Calculated properties

Compound; Space group; Theory; Result
ordered IrAsTe₀.₃₇₅Se₀.₆₂₅; P1; r2SCAN+rVV10; "density 10.93 g/cm³; energy above competing phases 20 meV/atom; cohesive energy 4.97 eV/atom"
BaPtSi; Cmce; r2SCAN; "density 7.46 g/cm³; energy above competing phases 68 meV/atom; cohesive energy 5.14 eV/atom; states at Fermi level 0.71 per eV per atom"